Simulation summary

When ilmenite-type zinc metastannate is calculated with rigid-ion Morse (force field), the incompressibility is 149 GPa. When t-tellurium is calculated with SevenNet-l3i5 (machine-learned potential), the incompressibility is 25 GPa. In experiments on it, the bulk modulus is 23 GPa (measurement temperature between 1 and 300 K). When TiN [Fm-3m] (on the lattice of HfN) is calculated with GGA-PBEsol, the incompressibility is 108 GPa. Experiment gives unstrained TiN (rock-salt, Fm-3m) a bulk modulus of 318 GPa. When TiHf2TaO8 [Pmmm] is calculated with PET-OMat-S (machine-learned potential), the incompressibility is 218 GPa. When sphalerite-type cadmium selenide is calculated with PBE+D4, the incompressibility is 51 GPa. In experiments on CdSe (P63mc), the bulk modulus is 53 GPa. We ran PET-OMat-S+D3(BJ) (machine-learned potential) on monoclinic mercury manganese telluride (HgMnTe$_2$) [Cm] and found that its incompressibility is 40 GPa. We ran r²SCAN on cubic SrNbO$_3$ (on the lattice of BaNbO3) and found that its incompressibility is 155 GPa. When orthorhombic HfSnSi$_2$O$_8$ [Pmmm] is calculated with MACE-MPA-0 (machine-learned potential), the incompressibility is 207 GPa.